Computed values

We ran r2SCAN, with independent particles on PuSbTe (space group P4/nmm) and found that its k (film, λ = 365 nm) is 1.78 and its optical constant n of the film at a wavelength of 365 nm is 2.91.
We ran r2SCAN+U with the gap of HSE06, with independent particles on ClFe$_2$O$_4$P (space group C2/c) and found that its k (film, λ = 365 nm) is 0.00 and its optical constant n of the film at a wavelength of 365 nm is 1.88.